surface dissociation of SiI* to I* + Si* on Mo(110) precovered by silicon (16.9 atoms nm⁻²) (simulation cell of 1.12 nm² in the surface plane) was studied in harmonic transition-state theory on RPBE//rev-vdW-DF2 (remark: the surface itself rearranges; the barrier may be too high, as the path starts above the reactants' lowest state; the saddle has no imaginary mode on a rigid slab), where its base-10 logarithm of the forward reaction rate constant in s⁻¹ at 200 °C equals 7.9, its base-10 logarithm of the forward reaction rate constant in s⁻¹ at 300 °C equals 8.8 and its base-10 logarithm of the forward reaction rate constant in s⁻¹ at 400 °C equals 9.4. the isolated neutral Ru–Lu diatomic system (classical trajectories on the repulsive branch of the lowest potential curve found, at the stated c.m. energy) was studied in scalar-relativistic MP2 (remark: not checked against measurements; less sure, as one determinant describes the pair poorly; far from CCSD(T), as second order isn't enough), where its σ_m at 100 eV equals 4.53 Å² and its σ_m at 300 eV equals 3.11 Å². An In atom (bonded to 5 O at 2.06 to 2.30 Å) in amorphous ternary oxide containing indium and zinc in a mole ratio of 2 to 1 (sample 1, generated by quenching, no defect introduced) was studied in LAK on r2SCAN geometries (remark: such values missed their lab check, which had only other elements; a learned potential made the glass), where its nuclear quadrupole interaction constant C_Q(¹¹⁵In) equals 162 MHz. An interstitial Rh atom in β-Si3N4 (net spin moment: 2 μB for charge +1, 1 μB for charge 0) was studied in HISS, where its ΔQ (+1/0) equals 1.28 amu^½ Å and its largest atomic displacement between the +1 and 0 charge states equals 0.19 Å. one adsorbed Cu atom on the bare (110) surface of NiAl was studied in r2SCAN+rVV10 (remark: this method missed its lab check on metal adatoms), where its atomic adsorption energy with respect to the isolated atom (negative means binding) equals -3.464 eV. An interstitial F atom next to an interstitial O atom in diamond cubic Si (charge 0, spin 1/2, about Cs symmetry, nucleus: Si with 4 Si at 2.31 to 2.37 Å and 1 F at 2.49 Å, 2.33 Å from the atom with the most spin) was studied in PBEsol on HSE06 geometries (remark: this charge is never the stable one), where its ∫(ρ↑ − ρ↓) dV over the atom's Voronoi cell equals 0.026 electrons. Within HSE06 on r2SCAN+rVV10 geometries, Mg and Zr co-doped wurtzite AlN (8.33% and 8.33% of cation sites, respectively) (zero stress, one Al40Mg4Zr4N48 SQS supercell, best unconstrained minimum-energy path found for switching 48 f.u.) (remark: not checked against measurements) is found to have a ferroelectric switching barrier of 78.7 meV per formula unit. A surface Si atom (bonded to 3 Co and 3 Si, and to Cl and Ta of the adsorbate; level with the adsorbate-free surface's top heavy atom; one of 2 alike) beside intact adsorbed TaCl5 on bare CoSi2(111), ending in a Si-Co-Si trilayer (coverage 0.91 per nm²) was studied in r2SCAN on r2SCAN+rVV10 geometries (remark: at best metastable, as a reacted form is lower), where its ground-state Bader charge of Si equals 0.89 e and its Bader charge of Si with the core hole (hole charge included) equals -0.06 e.